DFT results

| Formula | Space group | Method | Bulk modulus B [GPa] |
|---|---|---|---|
| Mg2SnSiO6 | R3 | rigid-ion Morse (force field) | 163 |